Computed values

Crystal; Space group; Functional; Result
SrLaAu3; Cmcm; r2SCAN; "reflectance (450 nm) 48 %; reflectance (550 nm) 44 %; reflectance (633 nm) 54 %; reflectance (650 nm) 56 %"
CsLuSe2; R-3m; HSE06; calculated band gap 2.6 eV
Ba₂Cu₅Zn₅; Pmmm; r2SCAN; "mean Bader basin volume (Ba) 25.0 Å³; mean Bader basin volume (Cu) 16.2 Å³; mean Bader basin volume (Zn) 17.5 Å³"
B₅CuO₁₀Tm; Ibam; r2SCAN+U; "electrons per atom (filled shells, Tm 5d) 1.1; band centre from the valence band top (filled shells, Tm 5d) -3.81 eV; electrons per atom (filled shells, Cu 3d) 9.2; band centre from the valence band top (filled shells, Cu 3d) -3.00 eV; electrons per atom (filled shells, B 2p) 1.1; band centre from the valence band top (filled shells, B 2p) -5.57 eV"
F₄FeH₁₂N₃O₆P₂; P2₁/m; r2SCAN+U+rVV10; density 2.35 g/cm³
C2H4CuN8O2; P-1; r2SCAN+rVV10; "elastic constant (C24) -15.7 GPa; elastic constant (C25) 8.8 GPa; elastic constant (C26) 8.2 GPa; elastic constant (C34) -17.6 GPa; elastic constant (C35) 16.0 GPa; elastic constant (C36) 1.1 GPa"
Na3SbO4; P2/c; r2SCAN; mean electron effective mass 0.41 electron masses
InScTe₃; Cmc2₁; r2SCAN+rVV10; "electrons per atom (filled shells, Sc 3d) 1.6; band centre from the valence band top (filled shells, Sc 3d) -2.27 eV; electrons per atom (filled shells, In 5s) 1.1; band centre from the valence band top (filled shells, In 5s) -6.21 eV; electrons per atom (filled shells, In 5p) 1.8; electrons per atom (filled shells, Te 5s) 1.8"
Cs₄GeS₆Si; Cm; HSE06; "calculated least direct gap 3.71 eV; calculated band gap with spin-orbit coupling 3.67 eV"
MnSi(BO3)2; R-3; r2SCAN+U; bulk modulus 180 GPa
C₅H₃NO₅; C2/c; r2SCAN+rVV10; mean electron effective mass 12.00 electron masses
H₆MnNaSr₂; Fm3̄m; r2SCAN; highest NQR line (H) 0.045 MHz
Cs₂Np₂RhSe₆; P1̄; r2SCAN+rVV10; formation energy -1.4 eV per atom
Ca₂Ge₄Rh₃Zn; P4̄m2; r2SCAN; "absorption of a small sphere in water (400 to 700 nm) 30 μm²/μm³; absorption of a small sphere in water (700 to 1350 nm) 4.2 μm²/μm³"
CuNbPt₂; Pmmn; r2SCAN; "absorption of a small sphere in water (400 to 700 nm) 9.4 μm²/μm³; absorption of a small sphere in water (700 to 1350 nm) 3.4 μm²/μm³"
Sc3RuPt2; P-3m1; r2SCAN; "interband ε2 (3 eV) 10; interband ε2 (5 eV) 12"
Au₄CeZn₂; I4/mmm; r2SCAN; "electrons per atom (filled shells, Ce 5d) 2.5; band centre from the Fermi level (filled shells, Ce 5d) -3.26 eV; electrons per atom (filled shells, Ce 4f) 1.2; band centre from the Fermi level (filled shells, Ce 4f) -0.49 eV; electrons per atom (filled shells, Au 5d) 9.7; band centre from the Fermi level (filled shells, Au 5d) -4.91 eV"
Sr6BiSb2As; P21/c; r2SCAN+rVV10; "nearest neighbours (Sr–As) 3.02 Å; nearest neighbours (Sr–Bi) 3.24 Å; nearest neighbours (Sr–Sb) 3.30 Å"
C₅HfTi₅; C2/m; r2SCAN; volume 12 Å³ per atom
CaCl₅CoK; C2/c; HSE06; calculated least direct gap 4.86 eV
MnHfSb2O8; Cmmm; r2SCAN+U; "electrons per atom (filled shells, Mn 3d) 5.1; band centre from the valence band top (filled shells, Mn 3d) -2.21 eV; electrons per atom (filled shells, Hf 5d) 1.7; band centre from the valence band top (filled shells, Hf 5d) -4.96 eV; electrons per atom (filled shells, Sb 5s) 0.7; band centre from the valence band top (filled shells, Sb 5s) -9.72 eV"
C₉H₅ClN₂O₂; P1̄; r2SCAN+rVV10; "energy above hull 359 meV/atom; cohesive energy 5.26 eV/atom; density 1.79 g/cm³"
MnRuIrGe; F-43m; r2SCAN; "shear modulus 106 GPa; Young's modulus 277 GPa; Poisson ratio 0.31; density 12.8 g/cm³; hydrostatic bulk modulus 239 GPa; universal anisotropy index 0.05"
Rb2AgZnF6; I4/mmm; HSE06; calculated least direct gap 2.33 eV
Au₈CuIn₂; C2/m; r2SCAN; "mean Bader basin volume (Cu) 11.5 Å³; mean Bader basin volume (Au) 19.2 Å³; mean Bader basin volume (In) 15.2 Å³"
AgGe₃La₂Pd₄; P4̄m2; r2SCAN; resistivity times mean free path along worst axis 19.8 ×10⁻¹⁶ Ω m²
Ba₄BiInO₈; Cmmm; r2SCAN; r2SCAN gap without the coupling 1.92 eV
CrF₂I₂; Cmmm; r2SCAN+U+rVV10; states at Fermi level with spin-orbit coupling 0.19 per eV per atom
Cl₆KTiTl₂; P1̄; r2SCAN+U+rVV10; calculated band gap 1.6 eV
Sr2MgZn3Si4; P-4m2; r2SCAN; "interband ε2 (0.5 eV) 25; interband ε2 (0.75 eV) 13; interband ε2 (1 eV) 9.7; interband ε2 (1.25 eV) 8.3; interband ε2 (1.5 eV) 8.6; interband ε2 (2 eV) 15"
TiCuZnIn; Pmmm; r2SCAN; "field gradient Vzz (In) 14.3 ×10²¹ V/m²; field gradient's asymmetry (In) 0.12; quadrupole coupling size (In) 267 MHz; highest NQR line (In) 44.4 MHz"
C₃₂H₄₀N₂O₄; P1; HSE06; calculated band gap 3.9 eV